Calculated properties

Within vdW-DF-C09, hexagonal CrMoPt6 intermetallic [P-6m2] is found to have a volume of 15 Å³/atom.
Within DFT-HSE06, tetragonal W8Ru intermetallic [I4/mmm] (remark: doubtful: it includes the strain energy of another functional's geometry) is found to have an energy of formation of 0.1 eV/atom.
Within OFR2, a neutral vacancy on the titanium sublattice (15-fold site) in hexagonal Ti7Nb3Ga3Sb3 (titanium niobium gallium antimonide) [P-62m] (supercell size: 32 atoms) is found to have a density of states within about 0.4 eV of the Fermi level of 0.803 states/eV per atom.
Within r2SCAN+SOC, orthorhombic TiNbZnSn intermetallic [Pmmm] is found to have a density of states within about 0.4 eV of the Fermi level of 0.479 states/eV per atom.
tetragonal Ca4YSe5 (calcium yttrium selenide) [I4/m] was studied in DFT (LDA), where its density of states within about 0.2 eV of the Fermi level equals 0.237 states/eV per atom.
Within DFT-PBEsol, trigonal InZnVF6 (indium zinc vanadium fluoride) [P312] is found to have a lowest optical phonon at the zone centre (negative if imaginary) of -729.2 cm⁻¹.
Within DFT (LDA), tetragonal RhBi4 intermetallic [P4/nbm] is found to have a density of states within about 0.2 eV of the Fermi level of 0.552 states/eV per atom.
Within DFT-HSE06, a two-dimensional structure of rhombohedral GeAs2Te4 [R-3m] (layer count 1) is found to have a calculated band gap of 0.8 eV.
Within optB88-vdW, the (010) face of monoclinic CdZn4Se2Te3 [Cm] (6.3 Å thin film) (remark: doubtful: it includes the strain energy of another functional's geometry) is found to have a surface energy of 0.4 J/m2.
Within SevenNet-l3i5 (machine-learned potential), Hf3Cr2N5 [I4/mmm] is found to have a volume of 11 Å³/atom.
A neutral vacancy on the boron sublattice (site 3 of 8) in monoclinic Fe5Co3B8 (iron cobalt boride) [Pm] (supercell size: 32 atoms) was studied in PBEsol+DMFT, where its largest lasting moment of a d shell in the paramagnet equals 1.230 μB and its largest instantaneous moment of a d shell equals 2.009 μB.
When undoped ZnS (4H, P63mc) is measured, the band gap is 3.85 eV. Sn substituting for Zn (site 1 of 2) in 4H-ZnS [P63mc] (6.25% Sn) was studied in HISS, where its calculated widest gap near the Fermi level equals 2.001 eV and its calculated gap between filled and empty levels equals 2.001 eV.